{"formula": "a-InGaZnO₄", "case": "O atom (neighbours Ga at 1.79 Å (which has 4 O), Ga at 1.79 Å (4 O); 2.96 Å from the defect) at an O vacancy holding one H (charge +1; as H on metal; the missing O was bonded to 1 Ga and 2 Zn; nearest metals Zn at 1.9 Å, Zn at 2.1 Å, Ga at 2.1 Å, Zn at 2.8 Å and In at 3.3 Å)", "xc": "LAK ΔSCF on r2SCAN geometries", "remark": "not checked against measurements; a learned potential made the glass; includes a lasting rearrangement of the glass; without the cell's charged background, about 0.2 eV higher per unit of positive charge", "core-level O 1s binding-energy shift (relative to its element's mean in the defect-free film) [eV]": -0.29}
{"formula": "alpha-quartz SiO₂", "sg": "P3₂21", "case": "nearest-neighbor As_Si–N_O pair, charge 0, atom: O with 1 Si at 1.64 Å and 1 As at 1.72 Å, 1.7 Å from the defect", "xc": "PBEsol ΔSCF on r2SCAN geometries", "remark": "such values missed their lab check", "core-level O 1s binding-energy shift (relative to the perfect crystal) [eV]": 0.18}